| crystal | space group | case | experiment | functional | remark | result |
|---|---|---|---|---|---|---|
| CaAu2GaAl | P4/nmm, #129 | - | - | rev-vdW-DF2 | - | density of states within about 0.2 eV of the Fermi level 0.431 states/eV per atom |
| Nb2AsP | C2, #5 | Si_{P} center (site 2 of 2), 1 out of 9 | - | r2SCAN+SOC | - | substitution energy 1.59 eV |
| (11-20) Li3SmBi2 surface | P-3m1, #164 | 4.7-Å-thick slab | - | DFT-PBEsol | - | surface energy 0.61 J/m2 |
| (001) TaRhP surface | Pnma, #62 | 14.3-Å-thick slab | - | r2SCAN+D3(BJ)-ATM | - | work function 4.38 eV |
| Hg2Zn3S5 | Imm2, #44 | - | - | PET-OMat-S+D3(BJ) (machine-learned potential) | - | volume 21.8 Å³/atom |
| VPt3SSe7 | Pm, #6 | neutral Vac_{Se} center (site 6 of 7), simulation box of 24 atoms | - | HSE06+D3(BJ) | - | net spin moment of the cell 3.007 μB; largest spin moment on one atom 1.625 μB |
| BaMg2Bi2 | I4/mmm, #139 | - | - | DFT-HSE06 | - | theoretical band gap 0.56 eV |
| Mo3RuCN | C2 | - | - | DFT-r2SCAN | - | lattice constant a 5.904 Å; lattice constant b 8.275 Å; lattice constant c 4.166 Å; density 9.552 g/cm³; mean distance to the nearest neighbour 2.095 Å; mean distance from Mo to its 3 nearest neighbours 2.103 Å |
| Rh2Al5 | P63/mmc, #194 | Ge_{Al} center (next to 6 Al and 6 Rh), 1 out of 20 | - | SCAN | doubtful: it includes the strain energy of another functional's geometry | substitution energy 1.58 eV |
| CaPdNi3B | P6/mmm, #191 | - | - | DFT-PBEsol | - | density of states within about 0.4 eV of the Fermi level 0.575 states/eV per atom |
| zinc telluride (ZnTe) | P6422, #181 | (11-20)-oriented surface, 5.0-Å-thick slab | ZnTe (F-43m): surface energy 0.56 J/m² ((110) face, fracture energy, fracture experiments) | PET-OMat-S (machine-learned potential) | - | surface energy 0.29 J/m2 |
| (10-10) Ca3PdAl3Ge2 surface | P-62m, #189 | 6.0-Å-thick slab | - | r2SCAN+SOC | doubtful | density of states within about 0.2 eV of the Fermi level 0.926 states/eV per atom |